Computed values

Within transition-state theory on optB88-vdW//r²SCAN+rVV10 (no better than guessing on published processes), the initial uptake of WCl5 after the inhibitor acetylacetone (enol) (100 Pa; a full layer wherever it stays) on bare W(110) versus amorphous Si3N4 with 4.3 NH2 and 4.3 NH per nm² (precursor at 10 Pa) (remark: r2SCAN+rVV10 missed its lab check on sticking probabilities; first steps on ideal surfaces, not a film's selectivity; one patch of a glass that a learned potential made; the limits are for a further step that takes 1 s or no time; the slab has a lower form; this approach missed its lab check on selectivity; uptake on W(110) is rough) is found to have a lower limit of log10 r_uptake(W(110)) − log10 r_uptake(Si3N4) at 250 °C of -11.8, a lower limit of log10 r_uptake(W(110)) − log10 r_uptake(Si3N4) at 400 °C of 10.6, a lower limit of log10 r_uptake(W(110)) − log10 r_uptake(Si3N4) at 550 °C of 6.5, an orders of magnitude by which uptake on W(110) is faster than on Si3N4 at 250 °C, upper limit of 23.0, an orders of magnitude by which uptake on W(110) is faster than on Si3N4 at 400 °C, upper limit of 18.2 and an orders of magnitude by which uptake on W(110) is faster than on Si3N4 at 550 °C, upper limit of 15.2.
Si(Ge) in germanium (global-minimum configuration found for each charge state) was studied in DD-r²SCAN, where its relaxation volume ΔV_rel of the 0 charge state equals -3.2 Å^3, its rate of change of formation energy with (001) in-plane biaxial tensile strain at charge 0 equals 19 meV/% and its dE_f/dε (uniaxial stress ∥ [110], tensile ε > 0, q = 0) equals 9 meV/%.
Within ωB97M-V/C-PCM//B3LYP-D4, the splitting of GeH3-OH at its Ge-O bond by H3PO4 with water as the solvent (explicit solvation by 3 further H2O, 1 mol dm⁻³ etchant, by an associative mechanism) (remark: this method missed its lab check) is found to have a Gibbs free energy barrier at 25 °C (largest rise from the reactants or any preceding minimum) of 62.8 kJ/mol and a log₁₀(k_TST/s⁻¹) per bond (25 °C, [etchant] = 1 M) of 1.8.
The reaction Hf(NMe2)4 → Hf(NMe2)3* + NMe2* (Hf(NMe2)4 = tetrakis(dimethylamido)hafnium) at a full inhibitor layer of hexanethiol (bound by HexSH → C6H13S* + ½ H2; 6.1 per nm²), less one molecule per cell, on pristine Cu(111) (cell footprint 1.48 nm², gas pressure set to 10 Pa) was studied in transition-state theory on optB88-vdW//r²SCAN+rVV10 (remark: not checked against measurements; a surface atom is drawn up, over an unknown barrier; from a constrained structure, not a true saddle; its electronic state is in doubt; with estimated vibrations), where its log10 of the rate constant from the adsorbed state in s⁻¹ at 250 °C equals -29.4.
Within r²SCAN+rVV10, gadolinium-doped wurtzite GaN (16.7% of cation sites) (film orientation (0001), -1% biaxial strain, single quasi-random Ga40Gd8N48 supercell, lowest unconstrained path located for switching 48 formula units) (remark: 4f levels left out) is found to have a volume per cation site at the transition state of 24.73 Å^3, a c/a ratio at the saddle point of 1.652 and a calculated electronic band gap (at the transition state) of 2.05 eV.
Within transition-state theory on PBE0-D3(BJ) with Lindemann falloff, the gas-phase reaction Al(iPr-amd)(C2H5)2 → AlH(iPr-amd)(C2H5) + C2H4 (iPr-amd: N,N'-diisopropylacetamidinate) (remark: the same calculation in ωB97M-V missed its lab check on main-group rates) is found to have a log10 of the rate constant in s⁻¹ at 300 °C in 100 Pa of N2 of -6.5.
Within scalar-relativistic r²SCAN, a free pair of neutral chromium and selenium atoms (lowest-lying state found, unrestricted orbitals) is found to have an expectation value of S² at a separation of 0.6 Å of 0.00, an expectation value of S² at a separation of 0.7 Å of 2.00, an expectation value of S² at a separation of 0.8 Å of 2.00, an expectation value of S² at a separation of 0.9 Å of 2.01, an expectation value of S² at a separation of 1 Å of 6.01 and an expectation value of S² at a separation of 1.1 Å of 12.01.
An O atom (bonded to 2 In and 2 Zn at 1.94 to 2.63 Å) in amorphous In-Ga-Zn-O (In:Ga:Zn = 3:1:2) (quenched structure 4, no defects) was studied in r²SCAN with semicore states (remark: such values missed their lab check; a learned potential made the glass), where its ¹⁷O quadrupole coupling constant (C_Q) equals -2.62 MHz.
A Ga atom (bonded to 4 O at 1.82 to 1.86 Å) in amorphous In-Ga-Zn oxide (In:Ga:Zn = 1:2:1) (defect-free, quenched sample 3) was studied in HSE06 on r²SCAN geometries (remark: such values missed their lab check; a learned potential made the glass; the sign means little, as η is near 1), where its quadrupole interaction constant C_Q of the ⁷¹Ga nucleus equals -10.1 MHz.
gaseous Ru(CO)(N2) (name: carbonyl(dinitrogen)ruthenium) was studied in ωB97M-V//ωB97X-D3(BJ), where its cation energy change on optimisation from the neutral molecule's geometry equals -0.21 eV and its change in anion energy upon geometry optimization from the neutral structure equals -0.05 eV.
Within PBE0-D3(BJ), gaseous Y(iPr)Cl2 is found to have a molecular dipole of 4.37 D, an energy of the highest occupied molecular orbital of -6.53 eV, a calculated HOMO–LUMO gap of 4.40 eV, a ZPE correction to the electronic energy of 243.4 kJ/mol, a S° at T = 298 K of 413 J/(mol K) and a harmonic frequency of the strongest IR band of 365 cm-1.
the ruthenium complex Ru(cyclo-C(CHCH3)CHCHCHCHCH)(CH2CHCHCH2) adsorbed on the (0001) face of Ru was studied in rev-vdW-DF2, where its Bader charge on the adsorbate (net) equals -0.77 e, its change in work function due to adsorption of one adsorbate per 1.59 nm² equals -1.19 eV and its highest harmonic wavenumber of the adsorbate equals 3084 cm-1.
A substrate-free layer, 2.22 nm thick, parallel to the (111) plane of cubic iridium (space group Fm-3m) (10-layer slab at 300 K, current in the [10-1] direction) was studied in PBEsol + non-self-consistent spin-orbit coupling on rescaled r²SCAN geometries (remark: not checked against measurements), where its ballistic conductance per width G/W at -0.2 eV relative to the Fermi level equals 48.4 G₀/nm, its ballistic conductance per width G/W at -0.1 eV relative to the Fermi level equals 48.3 G₀/nm, its ballistic conductance per width G/W at +0.1 eV relative to the Fermi level equals 47.3 G₀/nm and its ballistic conductance per width G/W at +0.2 eV relative to the Fermi level equals 46.5 G₀/nm.
Y on In's site in ZnInGaO4 (space group R3m) (ordered model, neutral, 1e20 defects/cm³, averaged over directions) was studied in PBEsol (partly with r²SCAN force constants) + T-matrix and Boltzmann transport (remark: the same calculation in r2SCAN missed its lab check; the real, disordered material conducts heat much less well), where its LTC at 300 K with the defect modelled solely by its mass difference ΔM equals 23.0 W/m-K and its κ_L (300 K, defect IFC perturbation only) equals 22.6 W/m-K.
Within PW6B95-D3(BJ)//ωB97X-D3(BJ), the product complex of the gas-phase protolysis Ru(EtCp)(dmpd) + HI → Ru(EtCp)I + Hdmpd (singlet; Hdmpd: 2,4-dimethyl-1,3-pentadiene, dmpd: 2,4-dimethylpentadienyl) (remark: not checked against measurements) is found to have an enthalpy relative to the separated reactants at 298 K of -99.7 kJ/mol.
Within transition-state theory on rev-vdW-DF2//r²SCAN+rVV10, the reaction O-[C6H15Si]* + HfCl4 → O-HfCl3* + [C6H15Si]Cl at a full inhibitor layer of butyl(dimethylamino)dimethylsilane (bound by SiMe2(nBu)(NMe2) + H* → SiC6H15* + C2H7N; 2.1 per nm²) on amorphous SiO2 surface with an OH density of 4.1 nm⁻² (cell footprint 1.45 nm², gas pressure set to 10 Pa) (remark: not checked against measurements; one patch of a glass that a learned potential made; the slab has a lower form; with estimated vibrations) is found to have a log10 of the rate constant from the adsorbed state in s⁻¹ at 250 °C of -6.7.